DFT results

With HSEsol+SOC, we obtain for ordered Sc2P0.5As0.5Bi (P2/m) (under an applied pressure of 1.5 GPa) a calculated band gap of 0.00 eV.